Computed values

crystal & space group & case & method & remark & result \\
\hline
zirconium oxide & #137 & Cd$_\text{Zr}$ center, dopant-favourable growth limit, (Δμ_Cd, Δμ_Zr) = (-1.42, -8.96) eV with respect to the elements & r2SCAN with HSE06 band edges & not checked against measurements & E$_{form}$ at the VBM (q = 0) 3.25 eV; E$_{form}$ at the VBM (q = -1) 4.98 eV; E$_{form}$ at the VBM (q = -2) 6.01 eV; defect formation energy at mid-gap 0.30 eV \\
(La, Al) co-substituted perovskite SrTiO$_{3}$ (1 La on Sr sites and 1 Al on Ti sites per 4 formula units) & - & epitaxial (001) film at a biaxial strain of -1%, most stable of the arrangements tested, P2 structure & DFT-LDA & not checked against measurements; for one orientation of the dopants & computed VBM–CBM gap 2.1 eV \\
Si(100)-(2×1), with one H on each dimer atom & - & dimethylbis(methylcyclopentadienyl)hafnium adsorbed, 1.18 nm² cell & rev-vdW-DF2//r2SCAN+rVV10 & not checked against measurements; crowded by its periodic images & adsorption energy for molecular (undissociated) adsorption, negative if favourable -0.56 eV \\
amorphous Al$_{2}$O$_{3}$ with 7.2 OH per 100 Å² of surface & - & reaction O-H* + Mo(NMe2)4 → O-Mo(NMe2)3* + HNMe2 (Mo(NMe2)4 = tetrakis(dimethylamido)molybdenum) at a full inhibitor layer of (dimethylamino)trimethylsilane (bound by SiMe3(NMe2) + H* → SiC3H9* + C2H7N; 2.7 per nm²), less one molecule per cell,, 1.11 nm² supercell & rev-vdW-DF2//r2SCAN+rVV10 & not checked against measurements; one patch of a glass that a learned potential made; the slab has a lower form & ΔE, separated reactants → adsorbed products -0.41 eV; energy of the separated products relative to the separated reactants -0.33 eV \\
polar orthorhombic (Pca21) HfO2 with Ti on 6.25% of the cation sites & - & (111) film at 0% biaxial strain, one quasi-random Hf30Ti2O64 cell, lowest unconstrained path found for polarization reversal in 32 formula units & HSE06 on r2SCAN+rVV10 geometries & not checked against measurements & polarization switching barrier 50.1 meV per formula unit \\
bond-cleaving attack of water, assisted by F⁻, on the Si–N bond of the Si3N4 cluster model Si(NH$_{2}$)$_{2}$F-NHSiH$_{3}$ in the aqueous phase & - & associative pathway, second alternative to the lowest one located, 3 additional explicit waters, etchant concentration 1 mol/L & ωB97M-V/C-PCM//B3LYP-D4 & this method missed its lab check; ωB97M-V's Si-N barriers are far below those from measured etch rates & Δ‡G at 25 °C (greatest increase from the reactants or any preceding local minimum) 76.4 kJ mol⁻¹ \\
gold & #225 & substitutional Mg on the Au site at the (111) intrinsic stacking fault, with respect to the same site in the bulk & PBEsol on rescaled r2SCAN geometries (VASP) & not checked against measurements & segregation energy in a hexagonally stacked layer 1.2 Å from the fault centre -0.023 eV; E$_{seg}$ (cubic stacking, 3.6 Å from the fault midplane) -0.017 eV \\
4H-carborundum & - & Pt$_\text{i}$ center & r2SCAN meta-GGA & the spin is unsure; a lower state may be missing & unpaired-electron count n$_{unp}$ at a net charge of +2 0.0; unpaired-electron count n$_{unp}$ at a net charge of +1 1; unpaired-electron count n$_{unp}$ at a net charge of 0 0.0; local magnetic moment on the Pt atom in charge state +1, within its PAW sphere 0.13 Bohr magnetons \\